Simulation summary

| crystal | symmetry | theory | B$_{0}$ [GPa] |
|---|---|---|---|
| ordered Mg$_{0.5}$Zn$_{0.5}$Pt$_{3}$ | Fm$\bar{3}$m | HSE | 220 |